First-principles data

With HSE06-D3(BJ)//r2SCAN+rVV10, we obtain for the reaction AsH3 → AsH2* + H* (with the H going to the surface's N, opening one of the surface's Si-N bonds) on non-crystalline Si3N4 with 4.3 surface NH2 and 4.3 surface NH per square nanometer (lateral cell area: 1.16 nm²) (remark: r2SCAN+rVV10 missed its lab check on barriers; its edge-sharing tetrahedra may be unusually reactive; one patch of a glass that a learned potential made; the slab has a lower form) an activation barrier (from the adsorbed state) of 1.04 eV and a transition-state energy (relative to the separated reactants) of 0.53 eV.
With ωB97M-V//r2SCAN+rVV10, we obtain for GeH4 adsorbed on 2×1-reconstructed Si(100) with both atoms of each dimer terminated by one Cl apiece (lateral cell area: 1.18 nm²) (remark: not checked against measurements) a molecular adsorption energy (negative if bound) of -0.16 eV.
Calculations on a single gas-phase pair of neutral Ru and Ir atoms (CM-frame energies, classical scattering off the repulsive wall of the lowest electronic state found) with scalar-relativistic CCSD(T) (remark: not checked against measurements) yield a momentum-transfer cross section (at 100 eV) of 4.83 Å².
Calculations on the gas-phase reaction Al(OEt)3 + H2S → Al(OEt)2(SH) + EtOH with transition-state theory on PBE0-D3(BJ) (remark: not checked against measurements; the saddle lies below the separated products; the reactants first form a complex; the barrier from the reactants' complex may be much higher) yield a log10 of the rate per molecule in s⁻¹ under 100 Pa of the co-reactant (200 °C) of 5.9, a log10 of the rate per molecule in s⁻¹ under 100 Pa of the co-reactant (300 °C) of 5.3 and a log10 of the rate per molecule in s⁻¹ under 100 Pa of the co-reactant (400 °C) of 4.8.
With r2SCAN on r2SCAN+rVV10 geometries, we obtain for Zr in place of Hf at the head-to-tail 90° domain wall on (011) in polar orthorhombic (Pca21) Hf0.5Zr0.5O2 (a twin that exchanges b and c, by the operation (a,c,b), cations ordered in planes that alternate along a, charge 0, defect at (0, 0, 0) of the non-polar parent's cell, one defect per 75 Å² of wall, wall moving with oxygen staying in its cation tetrahedron) (remark: not checked against measurements) a barrier for the wall to step through the defect (easier direction) of 0.049 eV, a barrier for the wall to step through the defect (harder direction) of 0.062 eV, a highest overall climb for the wall to pass the defect (easier direction) of 0.064 eV, a highest overall climb for the wall to pass the defect (harder direction) of 0.066 eV and a barrier for the same area of wall without the defect of 0.054 eV.
Calculations on Sr on C's site in 3C-SiC in F-43m with DD-RSH-CAM yield a distance from the Sr atom to its nearest neighbour, Si (charge +1) of 2.49 Å and a displacement of the Sr atom from the lattice site (charge +1) of 0.88 Å.
With LAK on r2SCAN geometries, we obtain for an O atom (bonded to 2 In and 1 Ga; 3.45 Å from the defect) at interstitial H (charge -1; as a hydroxyl; nearest metals In at 2.6 Å, Zn at 2.6 Å, Ga at 2.7 Å, In at 2.7 Å and In at 2.7 Å) in a-InGaZnO4 (remark: such values missed their lab check; a learned potential made the glass; metals trap two of the electrons, and in HSE06 such forms are almost never as stable as charge +1) a quadrupole coupling C_Q of ¹⁷O of 5.64 MHz.
Calculations on HF(ads) on a-Al2O3, OH site density 7.2 /nm² (associative (non-dissociative) adsorption at 0.90 nm⁻²) with r2SCAN+rVV10 (remark: one small patch, and a learned potential made the glass; the surface is metastable, as it has a lower form; at best metastable, as a reacted form is lower in r2SCAN+rVV10) yield a net Bader charge on the adsorbate of -0.08 e and a vacuum level shift on adsorption of 0.38 eV.
Calculations on bis(ethylcyclopentadienyl)ruthenium adsorbed on a full inhibitor layer of bis(dimethylamino)dimethylsilane (bound by SiMe2(NMe2)2 + H* → SiC4H12N* + C2H7N; 2.3 per nm²), less one molecule per cell, on hydroxylated m-ZrO2(-111) slab carrying 4.5 bridging OH per nm² (1.33 nm² periodic slab, gas held at 10 Pa) with transition-state theory on optB88-vdW//r2SCAN+rVV10 (remark: not checked against measurements; with estimated vibrations) yield a log10 of the equilibrium fractional coverage by the intact molecule, ignoring reactions (250 °C) of -1.8.
With ωB97M-V/SMD//B3LYP-D4, we obtain for Ge-Ge bond cleavage in GeH2(GeH3)-GeH3 (a cluster model of germanium) by NH2O⁻ in aqueous solution (reactants plus 3 explicit H2O, etchant conc. 1 M, direct non-adduct route) (remark: this method missed its lab check) a Gibbs energy of the reactant complex relative to the separated reactants (25 °C) of 18.8 kJ/mol, a Gibbs energy of the intermediate relative to the separated reactants (with the bond broken and a new group on the center, 25 °C) of 71.6 kJ/mol, a Gibbs energy of the second transition state relative to the separated reactants (H transfer, 25 °C) of 116.6 kJ/mol and a Gibbs energy of the product complex relative to the separated reactants (25 °C) of 33.9 kJ/mol.
With RPBE, we obtain for an isolated Ru adatom on 2 ML of pseudomorphic Cu on Rh(111) (remark: not checked against measurements; the search for paths was incomplete; the added element's arrangement is assumed) a hopping diffusion barrier in the easiest direction of 0.032 eV and a barrier for exchange with a surface atom of 0.450 eV.
Calculations on elimination of a neutral F atom from the gas-phase SnFI2⁺ cation, with rearrangement of the resulting SnI2⁺ with ωB97M-V//ωB97X-D3(BJ) (remark: not checked against measurements) yield a dissociation energy at 0 K of 3.71 eV.
With optB88-vdW//rev-vdW-DF2, we obtain for adsorbed AlF on the (110) surface of tungsten (simulation cell of 1.14 nm² in the surface plane) (remark: not checked against measurements) a mean adsorption energy per adsorbate (negative if bound) (14.1 per nm²) of -2.76 eV.
Calculations on Ba replacing Hf (Ba_Hf) in monoclinic hafnia (μ_tot(q = 0) = 0 μB, μ_tot(q = -1) = 1 μB) with DD-r2SCAN (remark: one charge is never the lowest (negative U); from an extrapolated curve; such values missed their lab check) yield a relaxation energy (charge 0, from the geometry of charge -1) of 2.64 eV and a Huang Rhys factor (charge 0, from the geometry of charge -1) of 53.
With r2SCAN-D4//ωB97X-D3(BJ), we obtain for the polar dissociation of an isolated RuBr(CO)3 molecule to RuBr(CO)2⁻ and CO⁺ by electron impact (remark: not checked against measurements) a thermochemical threshold energy at 0 K of 12.45 eV.
With ωB97X-D3(BJ), we obtain for gaseous YCl3(OMe2)⁻ (doublet, anion of: trichloro(dimethyl ether)yttrium) a shortest Y-Cl distance (center to ligand) of 2.516 Å, a longest Y-Cl distance (center to ligand) of 2.554 Å, a Y-O distance of 2.502 Å, a smallest Cl-Y-Cl angle of 103 degrees, a largest Cl-Y-Cl angle of 121 degrees and a smallest Cl-Y-O angle of 78 degrees.
With PBEsol, we obtain for Mo in Im-3m (in shear on (110) along [001], other stresses relaxed) a true shear stress (at 1.4% shear strain) of 1.52 GPa, a true shear stress (at 3.5% shear strain) of 3.77 GPa, a true shear stress (at 7% shear strain) of 7.34 GPa, a true shear stress (at 10.5% shear strain) of 10.8 GPa, a true shear stress (at 14% shear strain) of 14.1 GPa and a true shear stress (at 17.5% shear strain) of 16.9 GPa.
Calculations on randomly placed O atoms on N sites in Ta2N in P-3m1 (12.1 per 100 lattice sites, or 36% of the N sites) with PBEsol (remark: a cell changed shape, which a film might not allow) yield a density of states at the Fermi level of 0.42 states/(eV atom).
Calculations on antipolar orthorhombic Pbca Hf0.5Zr0.5O2 with a cerium cation fraction of 6.25% (in-plane lattice fixed to the polar phase's (111) plane at +2% biaxial strain, most stable orientation of this phase, one Hf15Zr15Ce2O64 special quasirandom structure) with PBEsol (remark: not checked against measurements) yield a shortest edge of the pseudocubic cell of 5.092 Å, a middle edge of the pseudocubic cell of 5.118 Å and a longest edge of the pseudocubic cell of 5.291 Å.
Calculations on water attack on the SiN_x model cluster Si(OH)3-NH2 in the aqueous phase with rupture of the Si–N bond (model with 3 extra explicit waters, reacting associatively in pure water) with PBE0-D3(BJ)/SMD//B3LYP-D4 (remark: this method missed its lab check; ωB97M-V's Si-N barriers are far below those from measured etch rates) yield a Gibbs energy barrier at 25 °C (largest rise from the reactants or any minimum reached first) of 47.2 kJ/mol and a log10 of the Eyring rate per bond in s⁻¹ (25 °C, in pure water) of 4.5.
Calculations on gas-phase abstraction from GeCl4 by atomic hydrogen to form GeCl3 and HCl with PW6B95-D3(BJ)//ωB97X-D3(BJ) yield a reaction enthalpy at 298 K of -55.9 kJ/mol.
With optB88-vdW//rev-vdW-DF2, we obtain for IrH(PF3)(ads) → Ir(PF3)(ads) + H(ads) on IrAl(110) with mixed Al/Ir termination (remark: the same calculation in rev-vdW-DF2 missed its lab check) an activation barrier from the adsorbed reactant of 0.44 eV.
With rev-vdW-DF2 on r2SCAN+rVV10 geometries, we obtain for one CO2 molecule in amorphous SiO2 (OH/Si = 1/6, modeled as Si36O75H6) (closest guest–host pair O···H at 1.83 Å, in one cell's bottleneck centred 2.14 Å from the nearest atom of the glass without the guest) (remark: not checked against measurements; the glass is a bond-switching model; a lower path may be missing) a barrier to permeation (highest point of the easiest path through the glass, relative to the free gas) of 0.42 eV and a barrier to diffusion (highest point of the easiest path through the glass, relative to the lowest site) of 0.93 eV.
With rev-vdW-DF2, we obtain for H2 adsorbed on Ru(10-15) precovered with 8.9 O per nm² (1.35 nm² cell) (remark: this method missed its lab check on clean surfaces; the search may have missed a lower arrangement of the layer) an adsorption energy (negative if bound) of -0.21 eV.
Calculations on [Al(NMe2)3]2 adsorbed on bare Cu(111) (associative (non-dissociative) adsorption at 0.67 nm⁻²) with r2SCAN+rVV10 (remark: this method missed its lab check) yield an adsorption energy (negative if bound) of -1.36 eV.
Calculations on the gas-phase reaction Al(N(CH3)2)2I → Al(N(CH3)2)(CH3N)I + CH3 with a collision-limit estimate on ωB97M-V//PBE0-D3(BJ) with Lindemann falloff (remark: not checked against measurements) yield a log10 of an upper bound on the rate constant in s⁻¹ (300 °C, in 100 Pa of N2) of -13.1.
With r2SCAN+rVV10, we obtain for wurtzite Al0.67Sc0.33N with 12.5% Mg on the cation sublattice compensated by V_N on 4.17% of N sites (fully relaxed, single Al26Sc16Mg6N46 SQS) an effective coordination number of Al of 3.9, a mean bond length of Al of 1.901 Å, an effective coordination number of Sc of 4.0, a mean bond length of Sc of 2.094 Å, an effective coordination number of Mg of 3.4 and a mean bond length of Mg of 2.051 Å.
Calculations on gaseous GeMe3(OPh) (name: trimethyl(phenoxy)germane) with binary-encounter-Bethe (BEB) theory on Hartree-Fock orbitals with an ωB97M-V threshold (remark: not checked against measurements) yield a peak total electron-impact ionization cross section of 25.4 Å² and an electron energy at the peak of the ionization cross section of 75 eV.
With HSE06+rVV10 on r2SCAN+rVV10 geometries, we obtain for single Ni atom on freestanding 1H-MoS2 monolayer with two adjacent S column vacancies (four S atoms missing) (remark: the same calculation in r2SCAN+rVV10 missed its lab check) a binding energy (at its deepest site, against the free atom, positive if bound) of 3.48 eV, an energy relative to the free atom (at the transition state for passing through) of -1.89 eV, an energy relative to an adatom on the pristine sheet (at its deepest site) of -1.17 eV and an energy relative to an adatom on the pristine sheet (at the transition state for passing through) of 0.42 eV.
Calculations on an O atom (bonded to 1 In and 3 Zn; 3.46 Å from the defect) at interstitial H (charge +1; as a hydroxyl; nearest metals Zn at 2.5 Å, In at 2.7 Å, In at 2.7 Å, In at 2.7 Å and Zn at 2.9 Å) in a-InGaZnO (In:Ga:Zn = 2:1:3) with HSE06 on r2SCAN geometries (remark: such values missed their lab check; a learned potential made the glass; includes a lasting rearrangement of the glass) yield a quadrupole coupling C_Q of ¹⁷O of -2.68 MHz.
With DD-RSH-CAM, we obtain for Be replacing W (Be_W) in 2H-tungsten disulphide (remark: a lower state may be missing) a lowest stable charge of -2 e.
With PBE0-D3(BJ), we obtain for the gas-phase reaction Sn(NH2)3(NMe2) → Sn(NH2)2(NMe2) + NH2 a Sn-N distance to the leaving ligand in the reactant of 2.026 Å, a total Wiberg-Mayer bond order to the leaving ligand of 0.82, a relaxed force constant of the bond that breaks of 261 N/m, a Bader charge on the leaving ligand in the reactant of -0.54 e and an electronic dissociation energy to unrelaxed fragments of 323 kJ/mol.